DFT results

Crystal & Symmetry & Case & Theory & Remark & Result & expt. \\
\hline
MgMnZn2N & P4/mmm & - & MACE-MPA-0 (machine-learned potential) & not the ground state & atomic volume 14 A^3/atom & - \\
ordered BaGa$_{0.5}$Al$_{0.5}$ & R3m & - & r2SCAN & doubtful & density of states within about 0.2 eV of the Fermi energy 0.463 states/eV per atom; Fermi velocity averaged over the Fermi surface 2.583 10⁵ m/s & - \\
red lead (Pb$_3$O$_4$) & - & ε$_{biax}$ = +1% in the (100) plane & SevenNet-0 (machine-learned potential) & - & E(ε) − E(0) 0.434 meV/atom; avg. in-plane stress (+ = tension) 0.331 GPa & - \\
intermetallic Mg$_7$Ga & P-6m2 & - & MACE-MPA-0 (machine-learned potential) & - & enthalpy of formation 0.0 eV per atom & - \\
intermetallic FePtPd$_{14}$ & Amm2 & - & r2SCAN & - & ρ 12.15 g/cm^3; mean distance to the closest neighbouring atom 2.733 Å; unit cell dimension a 9.025 Å; b lattice parameter 5.516 Å; c 9.555 Å; average distance from the Pd site to its 12 nearest neighbors 2.763 Å & - \\
CaSrS$_2$O$_8$ & R-3 & [0001] axis strained by +1.6%, remaining dimensions unchanged & HSE12 & - & theoretical band gap E$_g$ 8.5 eV & - \\
Mg2BeCd2HgS6 & Pm & - & PET-OMat-S (machine-learned potential) & - & isotropic shear modulus μ (Hill approximation) 19.91 GPa; aggregate Young's modulus Y (VRH) 53.47 GPa; Poisson's ratio ν$_H$ in the Hill approximation 0.343; longitudinal sound velocity v$_l$ (polycrystalline) 4.525 km s⁻¹; transverse sound velocity v$_t$ of the polycrystalline aggregate 2.212 km s⁻¹; Debye temperature Θ$_D$ from the average sound velocity 260.2 K & - \\
vanadium selenide V$_2$Se$_5$ & Pmmn & - & HSE06+D3 & - & theoretical minimum direct energy gap 1.146 eV; median energy of optical excitations 3.203 eV & - \\
Ta$_2$Si$_2$CGe$_3$ & Cmm2 & - & PBEsol & - & enthalpy of formation 0.3 eV per atom & - \\
C12H8Br2AuN4 & P-1 & at 5 GPa & HSE06+D3(BJ) & - & atomic volume 10 A^3/atom & - \\
InAu2Bi & Pmma & - & r2SCAN & - & ρ 12.27 g/cm^3; mean distance to the closest neighbouring atom 2.871 Å & - \\
rutile titanium dioxide & P4$_2$/mnm & - & B3LYP & - & theoretical band gap E$_g$ 3.6 eV & band gap 3.0 eV (rutile, direct) \\
intermetallic CaZn$_2$Bi$_2$ & P-3m1 & - & PET-OMAD-S (machine-learned potential) & - & enthalpy of formation -0.3 eV per atom & - \\
vanadium manganese cobalt germanide V$_2$Mn$_3$CoGe$_2$ & R3m & - & MACE-MPA-0 (machine-learned potential) & - & atomic volume 12 A^3/atom & - \\
intermetallic BaRu$_3$Cu$_2$ & P6/mmm & - & MACE-MPA-0 (machine-learned potential) & - & enthalpy of formation 0.4 eV per atom & - \\
carbon ditelluride & Pbcn & at p = 0.5 GPa & TASK & - & directional harmonic mean hole mass ⟨1/m$_h$*⟩⁻¹ 0.436 mₑ & - \\